DFT results

Formula & Symmetry & Case & Method & Remark & Result \\
\hline
bismuth tellurium iodide (BiTeI) & P2₁/m & vacancy on the Te sublattice & r2SCAN+rVV10 with HSE06 band edges & further charges may be stable & FWHM at 300 K of the luminescence from hole capture by a centre of charge -2 0.39 eV \\
ordered Mg₀.₇₅Zn₀.₂₅Se & P4̄3m & vacancy on the Zn sublattice & r2SCAN+rVV10 with HSE06 band edges & - & photoluminescence linewidth at 300 K for recombination of a conduction-band electron with the defect in charge state -1 0.41 eV \\
zinc gallium sulfide (ZnGa₂S₄) & P4̄2m & substitutional Mg on the Ga site & r2SCAN with HSE06 band edges & further charges may be stable & photoluminescence linewidth at 300 K for recombination of a conduction-band electron with the defect in charge state 0 0.41 eV \\
CdGaPS & R3m & substitutional Li on the Cd site & r2SCAN with HSE06 band edges & further charges may be stable & photoluminescence linewidth at 300 K for recombination of a conduction-band electron with the defect in charge state 0 0.43 eV \\
Ca3AsN & Pnma & C on N's site & r2SCAN with HSE06 band edges & - & FWHM at 300 K of the luminescence from hole capture by a centre of charge -1 0.35 eV \\
Ge8Se7S & P-1 & Co on Ge's site, site 2i at 0.33 0.73 0.63 & HSE06 & - & FWHM at 300 K of the luminescence from hole capture by a centre of charge -1 0.24 eV \\
La3YO6 & Ia-3 & Mg on La's site & r2SCAN with HSE06 band edges & - & photoluminescence linewidth at 300 K for recombination of a conduction-band electron with the defect in charge state 0 0.70 eV \\
YAg₂GaS₄ & P1 & substitutional Si on the Ga site, Wyckoff site 1a, x = 0.97, y = 0.58, z = 0.57 & r2SCAN with HSE06 band edges & - & FWHM at 300 K of the luminescence from hole capture by a centre of charge -1 0.45 eV \\
MgGa₂SiAs₄ & I4̄2m & vacancy on the Si sublattice & r2SCAN with HSE06 band edges & further charges may be stable & photoluminescence linewidth at 300 K for recombination of a conduction-band electron with the defect in charge state +2 0.33 eV \\
barium tetragermanate-type BaSi₄O₉ & P321 & substitutional As on the Si site, Wyckoff site 1a, x = 0, y = 0, z = 0 & r2SCAN with HSE06 band edges & - & FWHM at 300 K of the luminescence from hole capture by a centre of charge -1 0.82 eV \\
calcium dioxide (CaO₂) & C2/c & substitutional F on the O site & r2SCAN with HSE06 band edges & - & photoluminescence linewidth at 300 K for recombination of a conduction-band electron with the defect in charge state 0 0.67 eV \\
Zn2VN3 & Cmc21 & O on N's site, site 8b at 0.15 0.18 0.39 & r2SCAN with HSE06 band edges & further charges may be stable & FWHM at 300 K of the luminescence from hole capture by a centre of charge 0 0.38 eV \\